DFT results

Tl2PbZrSe4 (space group C2/c)
functional: r²SCAN+rVV10
C46: 11.9 GPa